DFT results

* Ca2CuIrN2 (Pmmm): r²SCAN density of electronic states at εF 0.22 per eV per atom
* Ba4AsPCl2 (P2/m): r2SCAN+rVV10 atomic volume 35 A^3/atom
* C6H14Cl2N2O2Pt (Pc): r2SCAN+rVV10 C 2p electron count per atom (filled states) 3.0, mean energy of the filled carbon 2p states measured from the valence band edge -4.98 eV, O 2p electron count per atom (filled states) 4.5, mean energy of the filled oxygen 2p states measured from the valence band edge -5.14 eV, Cl 3p electron count per atom (filled states) 5.5, mean energy of the filled chlorine 3p states measured from the valence band edge -2.29 eV
* Y4Ni2Zn5 (P2/m): r²SCAN real part of the relative permittivity at 633 nm -9.7, ε″(633 nm) 16
* C10H6I2 (Cc): r2SCAN+rVV10 ∂Eg/∂p -82.9 meV/GPa, theoretical hydrostatic deformation potential of the gap (dE_g/dlnV) 0.93 eV, theoretical V(∂Eg^dir/∂V) 0.56 eV, bulk modulus B 11.2 GPa
* La2Pd5Au5 (Pmmm): r²SCAN reflectance (λ = 450 nm) 59 %, reflectance (λ = 550 nm) 60 %, reflectance (λ = 633 nm) 61 %, reflectance (λ = 650 nm) 61 %
* iron germanide (C2/m): r²SCAN ρλ figure of merit along the worst transport axis 28.6 ×10⁻¹⁶ Ω m², degree of spin polarization of the current 40 %
* YRu2RhB2 (Cmmm): r²SCAN (remark: metallic, and in good metals electrons carry most of the heat) Wiedemann–Franz estimate of κe at room temperature 22 W/(m·K), bulk modulus divided by modulus of rigidity 1.95, longitudinal wave speed cL 6.65 km/s, transverse sound velocity 3.67 km/s, mean sound velocity vm 4.09 km/s, Debye temperature θD 517 K, κph,min 1.4 W/(m·K)
* Pd6GaAs (P4/mmm): r²SCAN unscreened plasma energy of the conduction electrons 2.22 eV, minimum unscreened ħω_p over polarizations 2.00 eV, localised surface plasmon Q factor (−ε1/ε2) for 633 nm light 0.08, αs (opaque sample) 36 %, T_lum (film thickness 10 nm) 12 %, width of the photon-energy range with hyperbolic dispersion 0.00 eV
* C10H8FNO4 (P-1): r2SCAN+rVV10 E_above_hull 433 meV per atom, cohesion energy 4.96 eV/atom, calculated density 1.67 g/cm3
* RbAgAu2S2 (C2/m): r2SCAN+rVV10 46 component of the elastic stiffness tensor in Voigt notation 0.6 GPa
* Mn2Ni3Ge (R-3m): r²SCAN ε″ (interband, 0.5 eV) 83, ε″ (interband, 0.75 eV) 48, ε″ (interband, 1 eV) 41, ε″ (interband, 1.25 eV) 37, ε″ (interband, 1.5 eV) 29, ε″ (interband, 2 eV) 21